4H-SiC, complex formed by a H interstitial defect and the C self-interstitial, total magnetization (μB): 0 for q = +1, 1 for q = 0; r²SCAN; total mass-weighted distortion ΔQ (+1/0) 0.68 amu^½ Å; max. atomic displacement, +1/0 0.06 angstrom